Simulation summary

1. BeTe [F-43m], extrinsic stacking fault on (111), repeated every 52 Å: HSE06 on r²SCAN geometries (remark: a shift away from the gap comes only from the repetition) calculated narrowing of the energy gap Eg -0.015 eV, valence band maximum relative to that of the perfect crystal 0.018 eV, CBM shift relative to the perfect crystal 0.033 eV
2. the gas-phase dissociative electron attachment e⁻ + CrOBr → CrBr⁻ + O: r²SCAN-D4//ωB97X-D3(BJ) (remark: not checked against measurements; a ground state's spin is unsure) reaction threshold energy from thermochemistry at 0 K 3.89 eV